Simulation summary

When conduction electrons in Al<sub>2</sub>BaTe<sub>4</sub> (space group Cccm, #66) is calculated with r2SCAN with spin–orbit coupling, the S at carrier concentration 1e+18 cm⁻³ and T = 900 K is -499 μV/K, the S at carrier concentration 1e+19 cm⁻³ and T = 900 K is -304 μV/K and the S at carrier concentration 1e+20 cm⁻³ and T = 900 K is -133 μV/K. We ran HSE06 with spin–orbit coupling on conduction electrons in Cu<sub>3</sub>Ag<sub>3</sub>P<sub>2</sub>S<sub>8</sub> (space group P1, #1) and found that its S at carrier concentration 1e+18 cm⁻³ and T = 900 K is -521 μV/K, its S at carrier concentration 1e+19 cm⁻³ and T = 900 K is -329 μV/K, its S at carrier concentration 1e+20 cm⁻³ and T = 900 K is -180 μV/K and its S at carrier concentration 1e+21 cm⁻³ and T = 900 K is -105 μV/K. We ran HSE06 with spin–orbit coupling on holes in RbLiCrO4 (space group P31c) and found that its S at carrier concentration 1e+18 cm⁻³ and T = 900 K is 847 μV/K, its S at carrier concentration 1e+19 cm⁻³ and T = 900 K is 649 μV/K, its S at carrier concentration 1e+20 cm⁻³ and T = 900 K is 450 μV/K and its S at carrier concentration 1e+21 cm⁻³ and T = 900 K is 251 μV/K. We ran r2SCAN with spin–orbit coupling on conduction electrons in PdSrP<sub>2</sub>O<sub>7</sub> (space group Imma, #74) (remark: The undoped crystal's own electrons and holes change the coefficient by 10 μV/K or more up to 10¹⁸ per cm³ at 600 K and up to 10²⁰ at 900 K, and the second set's often at heavier doping and lower temperature too. Those values, of which some even have their sign reversed, hang on the gap, and on giving electrons and holes the same relaxation time. r2SCAN usually makes a gap too narrow. HSE06 gives these bands a gap of 2.55 eV; The electrons are so heavy that they may hop rather than move in bands, which the calculation assumes) and found that its S at carrier concentration 1e+18 cm⁻³ and T = 900 K is 491 μV/K, its S at carrier concentration 1e+19 cm⁻³ and T = 900 K is 81 μV/K, its S at carrier concentration 1e+20 cm⁻³ and T = 900 K is -353 μV/K and its S at carrier concentration 1e+21 cm⁻³ and T = 900 K is -166 μV/K. We ran r2SCAN with spin–orbit coupling on hole carriers in thallium chlorate (TlClO<sub>3</sub>) (space group R3m, #160) and found that its S at carrier concentration 1e+18 cm⁻³ and T = 900 K is 865 μV/K, its S at carrier concentration 1e+19 cm⁻³ and T = 900 K is 666 μV/K, its S at carrier concentration 1e+20 cm⁻³ and T = 900 K is 468 μV/K and its S at carrier concentration 1e+21 cm⁻³ and T = 900 K is 268 μV/K. We ran r2SCAN with spin–orbit coupling on conduction electrons in indium nitrate (In(NO<sub>3</sub>)<sub>3</sub>) (space group Cc, #9) (remark: The electrons are so heavy that they may hop rather than move in bands, which the calculation assumes) and found that its S at carrier concentration 1e+18 cm⁻³ and T = 900 K is -812 μV/K, its S at carrier concentration 1e+19 cm⁻³ and T = 900 K is -613 μV/K, its S at carrier concentration 1e+20 cm⁻³ and T = 900 K is -415 μV/K and its S at carrier concentration 1e+21 cm⁻³ and T = 900 K is -215 μV/K. When electrons in BaAs2O6 (space group C2/c) is calculated with r2SCAN with spin–orbit coupling, the S at carrier concentration 1e+18 cm⁻³ and T = 900 K is -556 μV/K, the S at carrier concentration 1e+19 cm⁻³ and T = 900 K is -359 μV/K, the S at carrier concentration 1e+20 cm⁻³ and T = 900 K is -174 μV/K and the S at carrier concentration 1e+21 cm⁻³ and T = 900 K is -40 μV/K. We ran r2SCAN with spin–orbit coupling on conduction electrons in Sn<sub>2</sub>Bi<sub>2</sub>Se<sub>5</sub> (space group P-3m1, #164) (remark: The undoped crystal's own electrons and holes change the coefficient by 10 μV/K or more up to 10¹⁹ per cm³ at 300 K, up to 10²⁰ at 600 K and up to 10²⁰ at 900 K, and the second set's often at heavier doping and lower temperature too. Those values, of which some even have their sign reversed, hang on the gap, and on giving electrons and holes the same relaxation time. r2SCAN usually makes a gap too narrow. HSE06 gives these bands a gap of 0.14 eV) and found that its S at carrier concentration 1e+18 cm⁻³ and T = 900 K is 88 μV/K, its S at carrier concentration 1e+19 cm⁻³ and T = 900 K is 77 μV/K and its S at carrier concentration 1e+20 cm⁻³ and T = 900 K is -29 μV/K. We ran r2SCAN with spin–orbit coupling on hole carriers in ZnCu<sub>2</sub>SiTeS<sub>3</sub> (space group Cm, #8) (remark: The undoped crystal's own electrons and holes change the coefficient by 10 μV/K or more up to 10¹⁸ per cm³ at 900 K, and the second set's often at heavier doping and lower temperature too. Those values hang on the gap, and on giving electrons and holes the same relaxation time. r2SCAN usually makes a gap too narrow. HSE06 gives these bands a gap of 1.84 eV) and found that its S at carrier concentration 1e+18 cm⁻³ and T = 900 K is 710 μV/K, its S at carrier concentration 1e+19 cm⁻³ and T = 900 K is 542 μV/K, its S at carrier concentration 1e+20 cm⁻³ and T = 900 K is 344 μV/K and its S at carrier concentration 1e+21 cm⁻³ and T = 900 K is 152 μV/K. We ran HSE06 with spin–orbit coupling on holes in LaTe2 (space group Pma2) and found that its S at carrier concentration 1e+18 cm⁻³ and T = 900 K is 94 μV/K, its S at carrier concentration 1e+19 cm⁻³ and T = 900 K is 97 μV/K, its S at carrier concentration 1e+20 cm⁻³ and T = 900 K is 114 μV/K and its S at carrier concentration 1e+21 cm⁻³ and T = 900 K is 38 μV/K. We ran r2SCAN with spin–orbit coupling on conduction electrons in GaZn<sub>2</sub>AgTe<sub>4</sub> (space group I-42m, #121) and found that its S at carrier concentration 1e+18 cm⁻³ and T = 900 K is -391 μV/K, its S at carrier concentration 1e+19 cm⁻³ and T = 900 K is -220 μV/K and its S at carrier concentration 1e+20 cm⁻³ and T = 900 K is -151 μV/K. When hole carriers in MgNa<sub>4</sub>Si<sub>2</sub>Se<sub>6</sub> (space group C2, #5) is calculated with r2SCAN with spin–orbit coupling, the S at carrier concentration 1e+18 cm⁻³ and T = 900 K is 769 μV/K, the S at carrier concentration 1e+19 cm⁻³ and T = 900 K is 570 μV/K, the S at carrier concentration 1e+20 cm⁻³ and T = 900 K is 372 μV/K and the S at carrier concentration 1e+21 cm⁻³ and T = 900 K is 175 μV/K. When conduction electrons in IrAgS<sub>2</sub> (space group P2<sub>1</sub>/m, #11) is calculated with HSE06 with spin–orbit coupling, the S at carrier concentration 1e+18 cm⁻³ and T = 900 K is -681 μV/K, the S at carrier concentration 1e+19 cm⁻³ and T = 900 K is -483 μV/K, the S at carrier concentration 1e+20 cm⁻³ and T = 900 K is -289 μV/K and the S at carrier concentration 1e+21 cm⁻³ and T = 900 K is -124 μV/K. We ran r2SCAN with spin–orbit coupling on hole carriers in Ga<sub>2</sub>CuAsTe<sub>2</sub> (space group I-4m2, #119) (remark: The undoped crystal's own electrons and holes change the coefficient by 10 μV/K or more up to 10¹⁹ per cm³ at 600 K and up to 10¹⁹ at 900 K, and the second set's often at heavier doping and lower temperature too. Those values, of which some even have their sign reversed, hang on the gap, and on giving electrons and holes the same relaxation time. r2SCAN usually makes a gap too narrow. HSE06 gives these bands a gap of 0.77 eV) and found that its S at carrier concentration 1e+18 cm⁻³ and T = 900 K is -152 μV/K, its S at carrier concentration 1e+19 cm⁻³ and T = 900 K is 138 μV/K, its S at carrier concentration 1e+20 cm⁻³ and T = 900 K is 237 μV/K and its S at carrier concentration 1e+21 cm⁻³ and T = 900 K is 116 μV/K. When conduction electrons in monoclinic TaBiBa<sub>2</sub>O<sub>6</sub> is calculated with HSE06 with spin–orbit coupling, the S at carrier concentration 1e+18 cm⁻³ and T = 900 K is -657 μV/K, the S at carrier concentration 1e+19 cm⁻³ and T = 900 K is -460 μV/K, the S at carrier concentration 1e+20 cm⁻³ and T = 900 K is -276 μV/K and the S at carrier concentration 1e+21 cm⁻³ and T = 900 K is -126 μV/K. When conduction electrons in CuBaTeF (space group P4/nmm, #129) is calculated with r2SCAN with spin–orbit coupling, the S at carrier concentration 1e+18 cm⁻³ and T = 900 K is -524 μV/K, the S at carrier concentration 1e+19 cm⁻³ and T = 900 K is -332 μV/K and the S at carrier concentration 1e+20 cm⁻³ and T = 900 K is -149 μV/K. When electrons in NbCoSi (space group Pnma) is calculated with r2SCAN with spin–orbit coupling (remark: The undoped crystal's own electrons and holes change the coefficient by 10 μV/K or more up to 10²¹ per cm³ at 300 K, up to 10²¹ at 600 K and up to 10²¹ at 900 K, and the second set's often at heavier doping and lower temperature too. Those values, of which some even have their sign reversed, hang on the overlap, and on giving electrons and holes the same relaxation time), the S at carrier concentration 1e+18 cm⁻³ and T = 900 K is -2 μV/K, the S at carrier concentration 1e+19 cm⁻³ and T = 900 K is -2 μV/K, the S at carrier concentration 1e+20 cm⁻³ and T = 900 K is -3 μV/K and the S at carrier concentration 1e+21 cm⁻³ and T = 900 K is -13 μV/K. When conduction electrons in CdHgOSe (space group Pca2<sub>1</sub>, #29) is calculated with r2SCAN with spin–orbit coupling (remark: The undoped crystal's own electrons and holes change the coefficient by 10 μV/K or more up to 10¹⁸ per cm³ at 300 K, up to 10¹⁹ at 600 K and up to 10¹⁹ at 900 K, and the second set's often at heavier doping and lower temperature too. Those values hang on the overlap, and on giving electrons and holes the same relaxation time. r2SCAN can close a real gap. HSE06 gives these bands a gap of 0.16 eV), the S at carrier concentration 1e+18 cm⁻³ and T = 900 K is -58 μV/K, the S at carrier concentration 1e+19 cm⁻³ and T = 900 K is -62 μV/K and the S at carrier concentration 1e+20 cm⁻³ and T = 900 K is -58 μV/K. We ran HSE06 with spin–orbit coupling on conduction electrons in AuNa<sub>2</sub>Sb (space group Cmcm, #63) and found that its S at carrier concentration 1e+18 cm⁻³ and T = 900 K is -180 μV/K, its S at carrier concentration 1e+19 cm⁻³ and T = 900 K is -324 μV/K and its S at carrier concentration 1e+20 cm⁻³ and T = 900 K is -176 μV/K. We ran r2SCAN with spin–orbit coupling on conduction electrons in NaSbP<sub>2</sub>S<sub>6</sub> (space group P2<sub>1</sub>, #4) and found that its S at carrier concentration 1e+18 cm⁻³ and T = 900 K is -724 μV/K, its S at carrier concentration 1e+19 cm⁻³ and T = 900 K is -526 μV/K, its S at carrier concentration 1e+20 cm⁻³ and T = 900 K is -328 μV/K and its S at carrier concentration 1e+21 cm⁻³ and T = 900 K is -130 μV/K. We ran r2SCAN with spin–orbit coupling on hole carriers in olivine-type GaYCaO<sub>4</sub> and found that its S at carrier concentration 1e+18 cm⁻³ and T = 900 K is 827 μV/K, its S at carrier concentration 1e+19 cm⁻³ and T = 900 K is 628 μV/K, its S at carrier concentration 1e+20 cm⁻³ and T = 900 K is 430 μV/K and its S at carrier concentration 1e+21 cm⁻³ and T = 900 K is 232 μV/K. We ran HSE06 with spin–orbit coupling on hole carriers in IrBiS (space group P2<sub>1</sub>3, #198) and found that its S at carrier concentration 1e+18 cm⁻³ and T = 900 K is 656 μV/K, its S at carrier concentration 1e+19 cm⁻³ and T = 900 K is 477 μV/K, its S at carrier concentration 1e+20 cm⁻³ and T = 900 K is 283 μV/K and its S at carrier concentration 1e+21 cm⁻³ and T = 900 K is 109 μV/K. We ran r2SCAN with spin–orbit coupling on hole carriers in Bi<sub>2</sub>S<sub>6</sub>O<sub>21</sub> (space group P-1, #2) (remark: The holes are so heavy that they may hop rather than move in bands, which the calculation assumes) and found that its S at carrier concentration 1e+18 cm⁻³ and T = 900 K is 844 μV/K, its S at carrier concentration 1e+19 cm⁻³ and T = 900 K is 646 μV/K, its S at carrier concentration 1e+20 cm⁻³ and T = 900 K is 447 μV/K and its S at carrier concentration 1e+21 cm⁻³ and T = 900 K is 251 μV/K. When conduction electrons in TiScCuS<sub>4</sub> (space group Imma, #74) is calculated with HSE06 with spin–orbit coupling, the S at carrier concentration 1e+18 cm⁻³ and T = 900 K is 43 μV/K, the S at carrier concentration 1e+19 cm⁻³ and T = 900 K is -143 μV/K, the S at carrier concentration 1e+20 cm⁻³ and T = 900 K is -208 μV/K and the S at carrier concentration 1e+21 cm⁻³ and T = 900 K is -106 μV/K.